First-principles data

At the r2SCAN meta-GGA level, C on O's site next to Sn on Hf's site in monoclinic HfO2 in P21/c (on the O site with 3 Hf neighbours at a mean 2.08 Å, net spin 0 μB at charge +2 and 1 μB at charge +1, in a metastable form at charge +2) (remark: one charge is never the lowest (negative U)) shows a mass-weighted displacement ΔQ between charge states +2 and +1 of 3.22 amu^½ Å and a maximum ionic displacement between the +2 and +1 charge states of 0.30 Å. At the r2SCAN+rVV10 with PBEsol's Born charges and ε∞ level, perovskite BaZrO3 with 2 Ta for Zr and 1 Ba vacancy in 8 formula units (lowest arrangement found, stress-free, space group R-3m, pseudocubic axes a ≤ b ≤ c, single domain at 0 K and fixed strain) (remark: this method missed its lab check) shows a mean static relative permittivity of 52.8, a static relative permittivity along the a axis of 52.8, a static dielectric constant along b of 52.8 and a static ε_r along c of 52.8. According to rev-vdW-DF2//r2SCAN+rVV10, the reaction Zn(SMe2)* + SMe2(g) → Zn(SMe2)2* at a top Zn atom (originally bonded to 4 Cl) on delta-ZnCl2 (100) (surface unit cell of 1.82 nm²) (remark: not checked against measurements; a state may be metastable) has a ligand uptake energy (negative = exothermic) of -0.27 eV. At the HSE06 on r2SCAN geometries level, an O atom (bonded to 2 In and 1 Ga; 3.34 Å from the defect) at an O vacancy (charge +2; the missing O was bonded to 3 Ga; nearest metals Ga at 1.9 Å, Ga at 2.2 Å, Ga at 2.6 Å, In at 2.8 Å and Ga at 3.1 Å) in indium gallium oxide (amorphous, 1 In per 2 Ga) (remark: such values missed their lab check; a learned potential made the glass; includes a lasting rearrangement of the glass) shows a C_Q(¹⁷O) of 4.67 MHz. At the r2SCAN+rVV10 level, Ti substituting for Ni at the coincidence interface of NiAl(110) with two sheets of graphene (substituting on the most compressed Ni site, one solute atom per 1.04 nm², matched at 9:20 surface cells, rotated by 30°, graphene strained by 0.8% and -1.2%) (remark: not checked against measurements; an idealized interface, with no sites tried inside the graphene) shows an energy of the segregated solute minus that of the solute on a substitutional site in bulk NiAl of -0.45 eV. According to r2SCAN with semicore states, an O atom (bonded to 3 In and 1 Ga at 1.87 to 2.17 Å) in indium gallium oxide (amorphous, 3 In per 1 Ga) (quenched sample no. 5, free of defects) (remark: such values missed their lab check; a learned potential made the glass) has a C_Q(¹⁷O) of 1.92 MHz. At the r2SCAN+rVV10 on rev-vdW-DF2 geometries level, an ordered monolayer of the carboxylic acid C7HF5O2 (R-COOH → RCOO* + ½ H2, R = pentafluorophenyl) on pristine Ru(0001) (packing density 2.65 molecules/nm², 1 per supercell) (remark: not checked against measurements) shows a SAM formation energy per molecule vs the unfunctionalized surface and gas-phase precursor (negative if exothermic) of -1.93 eV and a bare-surface work function Φ_0 of 5.17 eV. According to HISS, vacant O site near the boundary between non-crystalline La2O3 and non-crystalline HfO2 (d = 0.5 Å from interface 1 into a-HfO2, first shell 2 Hf / 2 La) (remark: one site in one model; the same calculation in HSE06 missed its lab check) has a (+1/0) charge transition level above the a-La2O3 VBM of 4.17 eV. At the PBEsol + transition-state theory with r2SCAN vibrations level, Al6Re in Cmcm (0.2 at.% excess Re) (remark: the same calculation in r2SCAN missed its lab check on diffusion in compounds; a lower path may exist) shows an Arrhenius activation energy of the b-axis net-transport diffusion coefficient (not the tracer one) of Re at 300 °C of 2.47 eV, a base-10 logarithm of the net-transport diffusion coefficient of rhenium along [010], as distinct from its tracer value, in cm²/s at 100 °C of -35.8, a base-10 logarithm of the net-transport diffusion coefficient of rhenium along [010], as distinct from its tracer value, in cm²/s at 300 °C of -24.1 and a base-10 logarithm of the net-transport diffusion coefficient of rhenium along [010], as distinct from its tracer value, in cm²/s at 400 °C of -20.9. At the PBE0-D3(BJ) on r2SCAN+rVV10 geometries level, the reaction W-O + H2S → W-SH + H-O of one molecule with one W-O bond in amorphous WO3 (at one 1.94 Å bond picked for a low transition state, with the attacked W bonded to 5 O, and the leaving O to 2 W at an angle of 105° to the bond) (remark: barely checked against measurements; a learned potential made the glass; other bonds change too; its cells are open ones, with large voids; probably about 0.2 eV too low, to judge by coupled cluster on molecules; the search is unsure in glasses with a metal; the attacked bond doesn't fully break; counted from a lower form of the glass) shows a ΔE‡ (relative to the separated gas molecule and glass) of -0.22 eV. According to ωB97X-D3(BJ), the transition structure for formation of VCl3I and SiH2ClI via gas-phase ligand exchange of VCl4 with SiH2I2 (reaction path with 2S+1 = 2) has an interatomic distance R(V-Cl) of the cleaving bond of 2.48 Å, a Mayer bond order for the V-Cl bond being cleaved of 0.55, an interatomic distance R(Si-I) of the cleaving bond of 2.69 Å, a Mayer bond order for the Si-I bond being cleaved of 0.65, an interatomic distance R(V-I) of the incipient bond of 2.57 Å and a BO_Mayer(V–I) of the forming bond of 0.94. According to TASK on r2SCAN geometries, Si3Ge:Se (P-4m2, [Se] = 7.5×10²⁰ cm⁻³, 6.25% of Ge sites) (ordered alloy, neutral dopants in a periodic supercell, undoped r2SCAN lattice parameters, without SOC) (remark: not checked against measurements; its carriers are neither clearly free nor bound) has a separation above the conduction band edge of the valley at 0.33 of the way from Γ to Z, undoped host of 0.254 eV. At the LAK on r2SCAN geometries level, an In atom (with a share of the trapped electrons; neighbours O at 2.12, 2.32, 2.41, 2.41, 2.53 and 2.64 Å; nearest metal In at 2.87 Å; 2.83 Å from the defect) at interstitial H (charge -1; as a hydroxyl; nearest metals In at 2.5 Å, In at 2.5 Å, Zn at 2.5 Å, In at 2.8 Å and In at 3.0 Å) in non-crystalline In–Ga–Zn oxide with [In]:[Ga]:[Zn] = 4:1:1 (remark: such values missed their lab check, which had only other elements; a learned potential made the glass; metals trap two of the electrons, and in HSE06 such forms are almost never as stable as charge +1; includes a lasting rearrangement of the glass) shows an indium-115 quadrupolar coupling C_Q of -370 MHz and an asymmetry parameter η of the electric field gradient tensor of 0.22. According to RPBE//r2SCAN+rVV10, the ligand transfer F* + GaCl3 → Cl* + GaFCl2, which hands Cl to a top Si atom (originally bonded to 3 O and 1 F) on amorphous SiO2 surface with an F coverage of 4.1 nm⁻² (surface unit cell of 1.45 nm²) (remark: r2SCAN+rVV10 missed its lab check on barriers; one patch of a glass that a learned potential made; the surface is metastable, as it has a lower form) has an energy barrier from the adsorbed state of 1.15 eV, a transition state energy with respect to the separated reactants of 1.37 eV, a backward barrier from the adsorbed product state of -0.16 eV and an overall energy barrier, desorption included (largest energy rise from any state to any later state) of 1.53 eV. According to harmonic transition-state theory on RPBE//rev-vdW-DF2, the reaction MoH2(Cp)* → MoH(Cp)* + H* on Si-terminated Mo5Si3(110) has a log10 k_f(200 °C) in s⁻¹ of 13.0, a log10 k_f(300 °C) in s⁻¹ of 13.0, a log10 k_f(400 °C) in s⁻¹ of 13.0 and a base-10 logarithm of the per-site reverse rate constant in s⁻¹ at 300 °C and unit coverages of 10.2. At the PBEsol on HSE06 geometries level, a substitutional zirconium impurity at the magnesium site (Zr_Mg) in rock-salt magnesium oxide (charge 0, spin 1, about D4h symmetry, nucleus: O with 6 Mg at 2.08 to 2.12 Å, 4.73 Å from the atom with the most spin, mean of 8 alike) (remark: a mean over unlike nuclei or directions) shows an a_iso(¹⁷O) of -3.81 MHz, a ¹⁷O dipolar hyperfine coupling T (A∥ = a_iso + 2T) of -0.12 MHz, a ¹⁷O quadrupole coupling constant of 0.26 MHz and an atomic spin population (Voronoi partitioning) of 0.002 electrons. At the HSE06 hybrid DFT level, C on O's site next to Zn on Al's site in alpha-Al2O3 in R-3c (in its lowest form at each charge) (remark: not checked against measurements) shows a relaxation volume for q = +1, E_F at the VBM of 9.0 Å^3, a relaxation volume (charge state +1, electron reservoir at the CBM) of 17.2 Å^3, a gradient of formation energy against tensile biaxial strain, (001) plane, charge +1, p-type limit (E_F at VBM) of -230 meV/%, a strain derivative of the defect formation energy for uniaxial stress along [100] (tensile strain positive), charge state +1, E_F at the VBM, minimum over defect orientations of -196 meV/% and a max ∂E_form/∂ε for [100] uniaxial stress, tension positive, maximum taken over orientations, charge state q = +1, ε_F = VBM of -2 meV/%. At the r2SCAN meta-GGA level, N on Ge's site next to S on Ge's site in diamond-cubic Ge in Fd-3m (in its lowest form at each charge) shows a relaxation volume for q = +1, E_F at the VBM of -17.9 Å^3, a relaxation volume (charge state +1, electron reservoir at the CBM) of -10.5 Å^3, a gradient of formation energy against tensile biaxial strain, (001) plane, charge +1, p-type limit (E_F at VBM) of 104 meV/%, a strain derivative of the defect formation energy for uniaxial stress along [110] (tensile strain positive), charge state +1, E_F at the VBM, minimum over defect orientations of -24 meV/% and a max ∂E_form/∂ε for [110] uniaxial stress, tension positive, maximum taken over orientations, charge state q = +1, ε_F = VBM of 127 meV/%. According to optB86b-vdW, a bilayer of GaSe-type In2SeTe (Se-In-In-Te from the bottom) in AbbA CbbC stacking (sites lettered from the bottom, anions in capitals) (remark: not checked against measurements) has a ΔV (top vacuum − bottom vacuum) of 489.6 mV, an interlayer shear mode (SM) frequency for rigid layers of 14.2 1/cm and a rigid-layer LBM frequency of 20.8 1/cm. According to HSE06 at r2SCAN's lattice, a substitutional sulfur impurity at the oxygen site (S_O) in monoclinic zirconia (q = 0, 3-coordinate O site, point group C1) has a mean separation of the defect's sulfur atom from 2 neighbouring zirconium atoms of 2.399 Å. According to r2SCAN meta-GGA, an O atom (bonded to 1 In and 2 Ga; 3.09 Å from the defect) at an O vacancy (charge +2; the missing O was bonded to 3 Ga; nearest metals Ga at 1.6 Å, Ga at 2.3 Å, Ga at 3.0 Å, Ga at 3.2 Å and Ga at 3.3 Å) in non-crystalline In–Ga–Zn oxide with [In]:[Ga]:[Zn] = 1:4:1 (remark: such values missed their lab check; a learned potential made the glass; includes a lasting rearrangement of the glass) has a C_Q(¹⁷O) of 3.68 MHz and an asymmetry parameter η of the electric field gradient tensor of 0.68. According to r2SCAN+rVV10, the reaction N-H* + As(NMe2)3 → N-As(NMe2)2* + HNMe2 (first ligand exchange) on β-phase Si3N4(0001) at coverages of 6.0 NH2 nm⁻² and 6.0 NH nm⁻² (1.50 nm² surface cell) (remark: this method missed its lab check on barriers) has a reaction barrier with respect to the adsorbed initial state of 1.31 eV, a TS energy relative to isolated reactants of 0.66 eV and a backward activation energy from the adsorbed product complex of 0.12 eV. According to ωB97M-V//ωB97X-D3(BJ), the gas-phase insertion CuCl + SiHCl → Cu(SiHCl2) (remark: this method missed its lab check on transition metals' reaction enthalpies) has a reaction enthalpy ΔH_r (298 K) of -214.7 kJ mol⁻¹, a Gibbs free energy change for the reaction at 100 °C and 1 bar of -158.8 kJ mol⁻¹, a Gibbs free energy change for the reaction at 200 °C and 1 bar of -143.6 kJ mol⁻¹, a Gibbs free energy change for the reaction at 300 °C and 1 bar of -128.5 kJ mol⁻¹ and a Gibbs free energy change for the reaction at 400 °C and 1 bar of -113.5 kJ mol⁻¹. At the RPBE//rev-vdW-DF2 level, the elementary step Co(CH3N(CH3)CH2CHN(CH3)CH3)Cl2* ⟶ CoCl2* + CH3N(CH3)CH2CHN(CH3)CH3* on Co/Si-terminated CoSi2(110) (remark: this method puts whole depositions too far uphill) shows a surface reaction energy ΔE, each adsorbate in its own cell of -0.96 eV.